Simulation summary

At the r2SCAN+rVV10 level, polar orthorhombic (Pca21) ZrO2 with Be on 3.12% of the cation sites and compensating vacancies on 1.56% of the O sites ((001) film at -2% biaxial strain, one quasi-random Zr31BeO63 cell, uniform polarization reversal through the tetragonal structure) (remark: this method missed its lab check; the path passes a structure below both polar states; real films switch at far lower fields) shows an intrinsic coercive field from max. dE/dP along the path, forward switching of 8.7 MV/cm and a backward intrinsic coercive field (maximum-slope estimate from the switching path) of 11.3 MV/cm.
According to PBEsol, HfO2 (polar orthorhombic, Pca2_1) co-doped with Al on 3.12% and Y on 3.12% of cation sites, with charge-compensating vacancies on 1.56% of the O sublattice (fully relaxed at zero stress, one Hf30AlYO63 special quasirandom structure, uniform switching path that exchanges the polar and spacer layers) (remark: the same calculation in r2SCAN+rVV10 missed its lab check; another path to the same state is lower; real films switch at far lower fields) has an intrinsic coercive field from max. dE/dP along the path, forward switching of 15.2 MV/cm and a backward intrinsic coercive field (maximum-slope estimate from the switching path) of 11.6 MV/cm.
According to r2SCAN, wurtzite AlN with In on 16.7% of the cation sites and Y on 16.7% of the cation sites (stress-free, one quasi-random Al32In8Y8N48 cell, uniform polarization reversal through the layered hexagonal structure) (remark: the same calculation in r2SCAN+rVV10 missed its lab check; real films switch at far lower fields) has an intrinsic coercive field from max. dE/dP along the path, forward switching of 28.9 MV/cm and a backward intrinsic coercive field (maximum-slope estimate from the switching path) of 29.5 MV/cm.
According to r2SCAN, Mg-Hf co-doped wurtzite GaN with 16.7% Mg and 16.7% Hf on the cation sites ((0001) thin film, in-plane biaxial strain -2%, one Ga32Mg8Hf8N48 quasirandom supercell, homogeneous ferroelectric switching along the path through the planar h-BN-like configuration) (remark: the same calculation in r2SCAN+rVV10 missed its lab check; real films switch at far lower fields) has an intrinsic coercive field from max. dE/dP along the path, forward switching of 35.6 MV/cm and a backward intrinsic coercive field (maximum-slope estimate from the switching path) of 35.9 MV/cm.
At the LDA level, polar orthorhombic (Pca21) HfO2 with Sc on 3.12% of the cation sites and P on 3.12% of the cation sites (stress-free, one quasi-random Hf30ScPO64 cell, uniform polarization reversal through the tetragonal structure) (remark: the same calculation in r2SCAN+rVV10 missed its lab check; the tetragonal structure is distorted; real films switch at far lower fields) shows an intrinsic coercive field from max. dE/dP along the path, forward switching of 46.1 MV/cm and a backward intrinsic coercive field (maximum-slope estimate from the switching path) of 21.2 MV/cm.
At the r2SCAN level, wurtzite ZnO with Cd on 25% of the cation sites ((0001) film at -3% biaxial strain, one quasi-random Zn36Cd12O48 cell, uniform polarization reversal through the layered hexagonal structure) (remark: the same calculation in r2SCAN+rVV10 missed its lab check; real films switch at far lower fields) shows an intrinsic coercive field from max. dE/dP along the path, forward switching of 43.1 MV/cm and a backward intrinsic coercive field (maximum-slope estimate from the switching path) of 42.3 MV/cm.
At the r2SCAN level, Pca2₁ ZrO2 with 6.25% Y on cation sites and 3.12% Cl on anion sites (stress-free, one Zr30Y2O62Cl2 SQS, homogeneous ferroelectric reversal along the tetragonal-mediated path) (remark: the same calculation in r2SCAN+rVV10 missed its lab check; real films switch at far lower fields) shows an intrinsic coercive field from max. dE/dP along the path, forward switching of 11.2 MV/cm and a backward intrinsic coercive field (maximum-slope estimate from the switching path) of 8.8 MV/cm.
According to r2SCAN+rVV10, polar orthorhombic HfO2 (space group Pca2_1) with 6.25% of the cations replaced by Al and 3.12% by Mo (σ = 0, Hf29Al2MoO64 SQS (one configuration), homogeneous P reversal through Pbcm, O anions traversing the metal planes) (remark: this method missed its lab check; real films switch at far lower fields) has an intrinsic coercive field from max. dE/dP along the path, forward switching of 16.0 MV/cm and a backward intrinsic coercive field (maximum-slope estimate from the switching path) of 15.3 MV/cm.
At the r2SCAN+rVV10 level, Pca2₁ HfO2 with 6.25% Y on cation sites and 3.12% H on anion sites (fully relaxed at zero stress, one Hf30Y2O62H2 special quasirandom structure, uniform switching path that exchanges the polar and spacer layers) (remark: this method missed its lab check; another path to the same state is lower; real films switch at far lower fields) shows an intrinsic coercive field from max. dE/dP along the path, forward switching of 17.9 MV/cm and a backward intrinsic coercive field (maximum-slope estimate from the switching path) of 14.3 MV/cm.
According to PBEsol, polar orthorhombic (Pca21) HfO2 with N on 1.56% of the anion sites and F on 1.56% of the anion sites (stress-free, Hf32O62NF cell, uniform polarization reversal with the polar and spacer layers swapping roles) (remark: the same calculation in r2SCAN+rVV10 missed its lab check; another path to the same state is lower; real films switch at far lower fields) has an intrinsic coercive field from max. dE/dP along the path, forward switching of 17.2 MV/cm and a backward intrinsic coercive field (maximum-slope estimate from the switching path) of 13.5 MV/cm.
At the LDA level, Zn-Zr co-doped wurtzite AlN with 16.7% Zn and 16.7% Zr on the cation sites ((0001) thin film, in-plane biaxial strain 0%, one Al32Zn8Zr8N48 quasirandom supercell, homogeneous ferroelectric switching along the path through the planar h-BN-like configuration) (remark: the same calculation in r2SCAN+rVV10 missed its lab check; real films switch at far lower fields) shows an intrinsic coercive field from max. dE/dP along the path, forward switching of 25.6 MV/cm and a backward intrinsic coercive field (maximum-slope estimate from the switching path) of 25.4 MV/cm.
At the r2SCAN+rVV10 level, N,F-codoped polar orthorhombic ZrO2 (Pca2_1) with N on 1.56% and F on 1.56% of the anion sites (polar–spacer layer exchange pathway, uniform ferroelectric switching in a Zr32O62NF supercell at zero stress) (remark: this method missed its lab check; real films switch at far lower fields) shows an intrinsic coercive field from max. dE/dP along the path, forward switching of 11.1 MV/cm and a backward intrinsic coercive field (maximum-slope estimate from the switching path) of 8.1 MV/cm.
At the PBEsol level, polar orthorhombic (Pca21) ZrO2 with Ba on 6.25% of the cation sites and compensating vacancies on 3.12% of the O sites ((001) film at -2% biaxial strain, one quasi-random Zr30Ba2O62 cell, uniform polarization reversal with oxygen crossing the cation planes, through Pbcm) (remark: the same calculation in r2SCAN+rVV10 missed its lab check; real films switch at far lower fields) shows an intrinsic coercive field from max. dE/dP along the path, forward switching of 16.7 MV/cm and a backward intrinsic coercive field (maximum-slope estimate from the switching path) of 14.3 MV/cm.
According to r2SCAN+rVV10, polar orthorhombic HfO2 (Pca2₁) with N on 3.12% of anion sites, charge-compensated by vacancies on 1.56% of O sites ((111) film strained 0% biaxially, Hf32O61N2 model cell, polarization reversed uniformly by way of the tetragonal structure) (remark: this method missed its lab check; real films switch at far lower fields) has an intrinsic coercive field from max. dE/dP along the path, forward switching of 17.1 MV/cm and a backward intrinsic coercive field (maximum-slope estimate from the switching path) of 14.1 MV/cm.
According to r2SCAN+rVV10, HfO2 in the polar orthorhombic Pca2_1 structure with Se substituted on 1.56% of the anion sites (stress: 0, cell: Hf32O63Se, polarization switching: homogeneous, path: via tetragonal) (remark: this method missed its lab check; the tetragonal structure is no minimum here, so the path may pass by others; real films switch at far lower fields) has an intrinsic coercive field from max. dE/dP along the path, forward switching of 16.3 MV/cm and a backward intrinsic coercive field (maximum-slope estimate from the switching path) of 16.2 MV/cm.
At the PBEsol level, polar orthorhombic ZrO2 (space group Pca2₁) ((101) film, 0% biaxial strain, homogeneous switching via the tetragonal phase) (remark: the same calculation in r2SCAN+rVV10 missed its lab check; real films switch at far lower fields) shows an intrinsic coercive field from max. dE/dP along the path, forward switching of 11.1 MV/cm and a backward intrinsic coercive field (maximum-slope estimate from the switching path) of 11.0 MV/cm.
According to r2SCAN+rVV10, wurtzite AlN with In on 4.17% of the cation sites and Lu on 4.17% of the cation sites (stress-free, one quasi-random Al44In2Lu2N48 cell, uniform polarization reversal through the layered hexagonal structure) (remark: this method missed its lab check; real films switch at far lower fields) has an intrinsic coercive field from max. dE/dP along the path, forward switching of 30.9 MV/cm and a backward intrinsic coercive field (maximum-slope estimate from the switching path) of 30.5 MV/cm.
At the PBEsol level, AlN (wurtzite), O content 6.25% of anion sites, compensating cation vacancies 2.08% of cation sites ((0001) film at -1% biaxial strain, Al47N45O3 cell, uniform polarization reversal through the layered hexagonal structure) (remark: the same calculation in r2SCAN+rVV10 missed its lab check; real films switch at far lower fields) shows an intrinsic coercive field from max. dE/dP along the path, forward switching of 39.6 MV/cm and a backward intrinsic coercive field (maximum-slope estimate from the switching path) of 39.6 MV/cm.
According to r2SCAN, polar orthorhombic Hf0.5Zr0.5O2 (space group Pca2_1) with 6.25% of the cations replaced by Sc and 3.12% by W (stress-free, one Zr15Hf14Sc2WO64 SQS, homogeneous ferroelectric reversal along the tetragonal-mediated path) (remark: the same calculation in r2SCAN+rVV10 missed its lab check; real films switch at far lower fields) has an intrinsic coercive field from max. dE/dP along the path, forward switching of 12.1 MV/cm and a backward intrinsic coercive field (maximum-slope estimate from the switching path) of 12.2 MV/cm.
At the LDA level, tin-doped ZrO2 in the polar Pca2_1 phase, Sn on 6.25% of cation sites ((111) epitaxial film, biaxial strain of -2%, alloy modelled by one Zr30Sn2O64 SQS, spatially uniform switching where the spacer layers turn polar and the polar layers turn into spacers) (remark: the same calculation in r2SCAN+rVV10 missed its lab check; real films switch at far lower fields) shows an intrinsic coercive field from max. dE/dP along the path, forward switching of 8.8 MV/cm and a backward intrinsic coercive field (maximum-slope estimate from the switching path) of 8.7 MV/cm.
According to LDA, Pca2₁ ZrO2 with 12.5% V on cation sites and 6.25% N on anion sites (fully relaxed at zero stress, one Zr28V4O60N4 special quasirandom structure, uniform switching path that exchanges the polar and spacer layers) (remark: the same calculation in r2SCAN+rVV10 missed its lab check; the polar phase is strongly distorted; a more distorted form of the stress-free polar phase is lower; real films switch at far lower fields) has an intrinsic coercive field from max. dE/dP along the path, forward switching of 6.2 MV/cm and a backward intrinsic coercive field (maximum-slope estimate from the switching path) of 1.5 MV/cm.
At the r2SCAN level, Ca-Sn co-doped wurtzite GaN with 4.17% Ca and 4.17% Sn on the cation sites (fully relaxed, one Ga44Ca2Sn2N48 SQS, uniform switching through the layered hexagonal (P6_3/mmc) structure) (remark: the same calculation in r2SCAN+rVV10 missed its lab check; real films switch at far lower fields) shows an intrinsic coercive field from max. dE/dP along the path, forward switching of 37.4 MV/cm and a backward intrinsic coercive field (maximum-slope estimate from the switching path) of 37.0 MV/cm.
At the r2SCAN level, polar orthorhombic (Pca21) ZrO2 with Y on 6.25% of the cation sites and V on 6.25% of the cation sites (stress-free, one quasi-random Zr28Y2V2O64 cell, uniform polarization reversal with oxygen crossing the cation planes, through Pbcm) (remark: the same calculation in r2SCAN+rVV10 missed its lab check; real films switch at far lower fields) shows an intrinsic coercive field from max. dE/dP along the path, forward switching of 10.2 MV/cm and a backward intrinsic coercive field (maximum-slope estimate from the switching path) of 8.7 MV/cm.
According to LDA, Hf0.5Zr0.5O2:Mg (Pca2₁, 6.25% cation-site substitution, 3.12% of O sites vacant for charge balance) ((001) thin film, in-plane biaxial strain -2%, one Hf15Zr15Mg2O62 quasirandom supercell, homogeneous ferroelectric switching with the path passing through the tetragonal polymorph) (remark: the same calculation in r2SCAN+rVV10 missed its lab check; real films switch at far lower fields) has an intrinsic coercive field from max. dE/dP along the path, forward switching of 7.3 MV/cm and a backward intrinsic coercive field (maximum-slope estimate from the switching path) of 6.5 MV/cm.